Computed values

According to LAK on r2SCAN geometries, a Zn atom (bonded to 4 O; 3.50 Å from the defect) at an O vacancy holding one H (charge -1; as H on metal; the missing O was bonded to 2 Ga and 1 Zn; nearest metals Ga at 1.2 Å, Ga at 1.8 Å, Zn at 2.1 Å, Ga at 3.4 Å and Ga at 3.7 Å) in amorphous Ga-Zn-O with Ga:Zn = 1:1 (remark: such values missed their lab check; a learned potential made the glass; metals trap two of the electrons) has an electric quadrupole interaction constant C_Q(⁶⁷Zn) of 19.0 MHz. According to r2SCAN meta-GGA, grain boundary diffusion of S along the Σ3(111)[1-10] symmetric tilt boundary of fcc Rh (remark: this method missed its lab check) has an activation energy for diffusion along [1-10] (including any defect formation energy) of 2.07 eV, an activation energy for diffusion along [11-2] (including any defect formation energy) of 2.07 eV, an activation energy difference relative to bulk diffusion, along the easiest direction of -0.10 eV and an activation energy of the triple product sδD_gb minus that of bulk diffusion (easiest direction) of -0.18 eV. According to r2SCAN meta-GGA, NbN (Fm-3m) (under a constant hydrostatic tension of 2 GPa, in tension along [111], other stresses relaxed, stress and strain counted from the hydrostatic state) (remark: in r2SCAN the structure is unstable, or nearly so, even before it's strained) has a transverse strain along [1-10] at 1% tensile strain of -0.4 %, a transverse strain along [1-10] at 2.5% tensile strain of -1.0 %, a transverse strain along [1-10] at 5% tensile strain of -1.9 %, a transverse strain along [1-10] at 7.5% tensile strain of -2.8 %, a transverse strain along [1-10] at 10% tensile strain of -3.6 % and a transverse strain along [1-10] at 12.5% tensile strain of -4.6 %. According to PBEsol ΔSCF on r2SCAN geometries, the Ge-Hf pair (Ge_Si–Hf_Si) in beta-Si3N4 (charge -2, atom: N with 1 Si at 1.65 Å, 1 Hf at 1.92 Å and 1 Ge at 1.93 Å, 1.8 Å from the defect) (remark: such values missed their lab check) has a N 1s BE shift referenced to the same crystallographic site in the pristine host of -2.70 eV and a N 1s binding energy minus its site-averaged value in the defect-free lattice of -2.61 eV. According to DD-r2SCAN, the N-Zn pair (N_O–Zn_Ga) in beta-Ga2O3 (C2/m) (lowest formation energy configuration for each q) (remark: not checked against measurements) has an Ω_rel at q = 0 of 5.9 Å^3, a slope of the defect formation energy versus biaxial strain in the (001) plane (tensile positive) for charge state 0 of -228 meV/% and a formation energy change per unit tensile strain under [100] uniaxial stress, defect charge 0 of -121 meV/%. At the RPBE on r2SCAN geometries level, one impact of a neutral 50 eV Ar atom on WSe2 monolayer (normal incidence, impact line 1.12 Å from a top Se atom and 1.16 Å from a W atom 1.7 Å below the top, slab at 0 K) (remark: not checked against measurements; a longer run might end differently; one trajectory, not a mean) shows a ΔE from the pre-impact slab and free projectile to the relaxed slab and everything that left it, at rest of 13.29 eV. At the HISS level, the B-vacancy pair (B_C–V_Si) in 4H-SiC (hexagonal Si site plus cubic (k) C site, M(q = +3) = 0 μ_B, M(q = +2) = 1 μ_B) (remark: it has rearranged away from the named sites; the spin is unsure; may be a broken-symmetry spin state; one charge is never the lowest (negative U); such values missed their lab check) shows a spectral width of the emission at T = 0 K (e⁻ capture, initial q = +3) of 0.33 eV and a free-to-bound emission linewidth at 0 K (hole capture in charge state +2) of 0.43 eV. According to r2SCAN+rVV10, a surface Ru atom (bonded to 9 Ru, and to Ru of the adsorbate; level with the adsorbate-free surface's top heavy atom; one of 2 alike) beside intact adsorbed RuCp2 on bare Ru(0001) slab (0.99 nm⁻² coverage) (remark: partly dissociated, with a bond stretched by over 18%) has a shortest Ru–Ru bond length of 2.55 Å, an upper end of the Ru–Ru bond-length range of 2.86 Å and a bond distance r(Ru–Ru) to the adsorbate of 2.61 Å. According to B2GP-PLYP-D3(BJ)//ωB97X-D3(BJ), the gas-phase dissociative ionization e⁻ + PtCpMe3 → PtMe3 + Cp⁺ + 2 e⁻ (remark: not checked against measurements) has a reaction threshold energy from thermochemistry at 0 K of 11.66 eV. According to r2SCAN meta-GGA, Sr replacing Al (Sr_Al) in wurtzite AlN (P63mc) (μ_tot(q = 0) = 1 μB, μ_tot(q = -1) = 0 μB) (remark: this method missed its lab check) has an acceptor ionization energy (0/-) of 0.86 eV and an E_CBM - E(0/-) of 4.05 eV. At the B3LYP-D4/C-PCM with 12 explicit outer waters level, aqueous-phase [Ca(C6H4O2)(OH)(H2O)4]− (capped octahedral, singlet, ligand bound by 2 phenolic O; ligand, in any protonation state: catecholate) shows a d_mean(Ca–O_phenolic) of 2.391 Å, a mean Ca–OH bond distance of 2.361 Å, a mean calcium–oxygen distance for inner-sphere water ligands of 2.495 Å, a n_HB donated to outer-shell waters of 8 and a number of HOH···solute hydrogen bonds from the outer waters of 7. At the TASK level, an N(Si)2 dangling-bond defect near the interfaces of Si3N4 with the polar faces of Al0.25Ga0.75N (interface 2, Al0.25Ga0.75N (000-1) (N face)/amorphous Si3N4, d = 1.8 Å into the Si3N4) (remark: one site in one model; shallow levels aren't counted) shows a lowest-energy charge state with the Fermi level at the Al0.25Ga0.75N valence band edge of 0.00 e and a q(E_F = E_CBM), Al0.25Ga0.75N of -1 e. At the transition-state theory on HSE06-D3(BJ)//r2SCAN+rVV10 level, the ligand transfer F* + BBr3 → Br* + BFBr2, which hands Br to a top Sc atom (originally bonded to 5 F) on ScF3(100) at its fivefold site (surface area of 1.62 nm² per cell) (remark: r2SCAN+rVV10 missed its lab check on barriers; a higher saddle may lie on the way; a lower path may exist; the products lie above the transition state; the saddle covers only a later part of the step) shows a log10 of the first-order rate constant in s⁻¹ for reaction of the adsorbed reactant at 150 °C of 8.8, a log10 of the first-order rate constant in s⁻¹ for reaction of the adsorbed reactant at 250 °C of 9.5 and a log10 of the first-order rate constant in s⁻¹ for reaction of the adsorbed reactant at 350 °C of 10.1. According to r2SCAN molecular dynamics, a primary Hf recoil in HfO2 (baddeleyite structure, monoclinic, a < b < c, β = 99°, O coordination 7, 192 atoms at 0 K, recoil vector about 3° from [010], angle to nearest bond 38°, passing the O atom 1.6 Å ahead at a distance of 1.3 Å) (remark: this method missed its lab check in oxides; from the kinematics of one head-on collision with a free atom) has a minimum hydrogen ion kinetic energy to reach the recoil threshold for any stable defect of 1840 eV, a minimum helium ion kinetic energy to reach the recoil threshold for any stable defect of 478 eV, a minimum boron ion kinetic energy to reach the recoil threshold for any stable defect of 190 eV, a minimum fluorine ion kinetic energy to reach the recoil threshold for any stable defect of 118 eV, a minimum argon ion kinetic energy to reach the recoil threshold for any stable defect of 68.6 eV and a minimum arsenic ion kinetic energy to reach the recoil threshold for any stable defect of 49.2 eV. At the r2SCAN on PBEsol geometries level, Sb randomly substituted for Cu in Cu (Fm-3m) (2.9 defects per 100 lattice sites) shows an approximate Cu share of the projected DOS at the Fermi level of 98 % and an approximate Sb share of the projected DOS at the Fermi level of 2 %. At the RPBE ΔSCF on r2SCAN+rVV10 geometries level, a surface Ta atom (bonded to 5 N, and to Sn of the adsorbate; 0.7 Å below the adsorbate-free surface's top heavy atom) beside reacted Sn(NMe2)4 (split into C6H18N3Sn (on Ta) and C2H6N (on Ta)) on TaN(100) (cubic, clean, distorted) (0.65 nm⁻² coverage) (remark: its lab check passed, but had no case like this; the thin slab distorts; the surface is metastable, as it has a lower form; the slab is probably too thin, so it may be 0.4 eV off; other products may be lower) shows a ΔE_B(Ta 4f7/2) relative to the substrate line of -0.28 eV. According to r2SCAN+rVV10, Fe on the Ga site at the 180° domain boundary on the (21-30) plane in wurtzite GaN (kinked IDB*, kink spacing 2½ cells, migrating by kink motion, charge state 0, one defect per 87 Å² of wall) has a distance from Fe to its nearest bonded neighbour at the lowest-energy domain-wall site of 1.93 Å, a Bader atomic charge of Fe in the minimum-energy configuration at the domain wall of 1.53 e, a magnetic moment of Fe (at its best place at the wall) of 3.89 μB, a minimum Fe bond length in the lower-energy domain of 1.96 Å, a Bader partial charge of the iron atom in its preferred domain of 1.54 e and a magnetic moment of Fe (in its preferred domain) of 3.90 μB. At the r2SCAN meta-GGA level, substitutional Ga on the Si site at the core of a vacancy-type Frank partial in Si (Fd-3m) (Burgers vector 1/3⟨111⟩, line along ⟨110⟩, fault plane (111), core structure: 5/7 ring, with every atom fourfold, one defect per 15.4 Å of line) shows a d_NN(Ga) at the dislocation core, q = -1 of 2.42 Å, a Loewdin partial charge of the gallium atom at the dislocation core, for overall defect charge -1 of -0.22 e, a core-centre distance of the minimum-energy site, charge -1 of 3.7 Å and an excess Voronoi volume, in the undecorated dislocation core, of the lowest-energy site for defect charge -1 of 9.8 %. According to ωB97M-V//ωB97X-D3(BJ), gaseous ScCl3(NMe3) (name: trichloro(trimethylamine)scandium) has a cation relaxation energy, E(relaxed) − E(at neutral geometry), for a cation in loosely bound fragments of -1.52 eV. At the HSE06 hybrid DFT level, a regular As-As bond with added H and F near the interface of Al2O3 on As-terminated In0.5Ga0.5As(001) (1.2 Å into the In0.5Ga0.5As from interface 1, the upper As-terminated (001) face of In0.5Ga0.5As against Al2O3) (remark: one site in one model; one charge is only metastable; includes a wider rearrangement of the stack; this method missed its lab check) shows an energy of the +1/0 transition level relative to the valence-band edge of In0.5Ga0.5As of -0.27 eV and an energy of the 0/-2 transition level relative to the valence-band edge of In0.5Ga0.5As of 1.19 eV. At the HSE06 ΔSCF on r2SCAN+rVV10 geometries level, an N atom (in C12H30N3Ti; bonded to 2 C and Ti; one of 3 alike) of the adsorbed product of the step O-H* + Ti(NEt2)4 → O-Ti(NEt2)3* + HNEt2 on anatase TiO2(001) hydroxylated to 4.7 terminal OH groups/nm² (0.78 nm⁻² coverage) (remark: its lab check passed, but had no case like this; the real surface's full reconstruction is left out; the product may have lower forms) shows a BE(N 1s) relative to E_vac of the surface prior to adsorption (single-line experimental calibration) of 402.70 eV. At the ωB97M-V/C-PCM//B3LYP-D4 level, the reaction of HF with SiF3–OSi(OH)3 (model compound for SiO2) that cleaves the Si–O linkage in aqueous solution (plus 4 explicit H2O, etchant conc. 1 M, proceeding associatively) (remark: this method missed its lab check) shows a Gibbs free energy of association of the separated reactants into the reactant complex at 25 °C of 21.9 kJ/mol, a Gibbs free energy difference ΔG at 25 °C of transition state 1 (Si-F formation accompanied by H transfer) with respect to the sum of the isolated reactants of 35.9 kJ/mol, a ΔG for forming the first intermediate, an adduct, from the separate reactants at 25 °C of -1.0 kJ/mol, a Gibbs free energy change ΔG on going from the separated reactants to the second TS (Si–O bond formation) at 25 °C of 22.2 kJ/mol, a ΔG of the second intermediate vs. separated reactants (adduct, 25 °C) of 13.3 kJ/mol and a Gibbs energy ΔG at 25 °C of the third intermediate (an adduct) referenced to infinitely separated reactants of 0.6 kJ/mol. At the PBE0-D4//rev-vdW-DF2 level, solid Ni(tmeda)(acac)2 (molecular crystal, space group Pc, 2 formula units per primitive cell) (remark: the same calculation in rev-vdW-DF2 missed its lab check on differences between like compounds) shows a ΔH_subl at T = 298 K of 98.9 kJ/mol. According to rev-vdW-DF2 on r2SCAN+rVV10 geometries, one Kr atom in amorphous GeS2 (remark: not checked against measurements; a learned potential made the glass) has an insertion energy at the most favorable site (from the gas phase, negative when bound, median across 5 cells) of -0.18 eV. According to HISS, B on Si's site near the interface of SiO2 on the polar faces of 4H-SiC (1.5 Å into the 4H-SiC from interface 2, the C face, (000-1), of 4H-SiC against SiO2, at a site bonded to 4 C) (remark: one site in one model; shallow levels aren't counted) has a favored charge state with the Fermi energy at the 4H-SiC VBM of 1 e and a stable defect charge in the n-type limit (E_F = E_CBM) of 4H-SiC of -1 e. According to r2SCAN meta-GGA, an In atom (bonded to 6 O; 3.95 Å from the defect) at an O vacancy holding one H (charge -1; as H on metal; the missing O was bonded to 3 In; nearest metals In at 1.8 Å, In at 2.1 Å, In at 2.7 Å, In at 3.5 Å and In at 3.6 Å) in amorphous In-Zn-O with In:Zn = 2:1 (remark: not checked against measurements; a learned potential made the glass; it may ionize in a larger cell; metals trap two of the electrons, and in HSE06 such forms are almost never as stable as charge +1; without the cell's charged background, about 0.2 eV higher per unit of positive charge; with the core hole its sign may differ) has an initial-state In 1s core-level binding energy shift relative to the In average in the defect-free film of -0.30 eV and an initial-state In 1s core-level binding energy shift relative to the same atom in the defect-free structure of -0.02 eV. According to LAK on r2SCAN geometries, an O atom (bonded to 1 Ga and 2 Zn; to 1 In, 1 Ga and 1 Zn without the defect; 3.83 Å from the defect) at an O vacancy with one H 2.3 Å away (charge -1; as H on metal; the missing O was bonded to 1 In and 2 Ga; the metals nearest to the vacant site are Ga at 1.5 Å, Zn at 1.6 Å, Zn at 2.3 Å, Ga at 2.5 Å and Ga at 3.0 Å) in non-crystalline InGaZnO4 (remark: such values missed their lab check; a learned potential made the glass; metals trap two of the electrons, and in HSE06 such forms are almost never as stable as charge +1) has a ¹⁷O quadrupole coupling constant (C_Q) of 4.19 MHz. At the rev-vdW-DF2 level, CH3C(CH)NC(CH2)NC(CH2)CH3 on the (001) face of Al/Cu-terminated η2-CuAl in the b < c < a setting shows a minimum adsorbate–surface C–Cu distance of 2.04 Å, a minimum adsorbate–surface C–Al distance of 2.10 Å, a minimum adsorbate–surface N–Al distance of 1.95 Å, a d_max(C-C) within the adsorbate of 1.51 Å and a longest C-N bond length in the adsorbate of 1.44 Å. At the HSE06 on r2SCAN geometries level, a Zn atom (bonded to 4 O and 1 H; to 4 O without the defect; 2.02 Å from the defect) at interstitial H (charge -1; as H on metal; nearest metals Zn at 1.6 Å, Zn at 1.7 Å, Zn at 2.0 Å, Zn at 2.6 Å and Zn at 3.4 Å) in amorphous In-Zn-O with In:Zn = 1:3 (remark: such values missed their lab check; a learned potential made the glass; usually not the lowest form at this charge) shows an electric quadrupole interaction constant C_Q(⁶⁷Zn) of 15.5 MHz. According to r2SCAN+rVV10, Ta(NtBu)(NEt2)3 adsorbed on Ge(100)-(2×1), with one H on each dimer atom (coverage 0.39 per nm², intact) (remark: not checked against measurements) has an adsorption energy E_ads (negative = exothermic) of -0.81 eV. According to rev-vdW-DF2, the reaction Ni(iPr-dad)2* → Ni(iPr-dad)* + iPr-dad* on Al/Ni-terminated NiAl(110) precovered with 4.9 C2H5 per nm² (1.64 nm² cell, iPr-dad: 1,4-diisopropyl-1,4-diazabutadiene) (remark: this method missed its lab check on clean surfaces' barriers; a lower path may have been missed) has an E_a from the adsorbed reactant of 2.59 eV and a transition-state energy referenced to the vapor-phase reactant of 1.80 eV. At the r2SCAN+rVV10 level, BCl3 on MgO(111) after fluorination, bearing 13.1 bridging F per square nanometre (non-dissociative adsorption, θ = 1.09 nm⁻²) shows a shortest non-bonded adsorbate Cl to surface Mg distance of 3.91 Å and a maximum change in B–Cl bond length upon adsorption of 0.001 Å.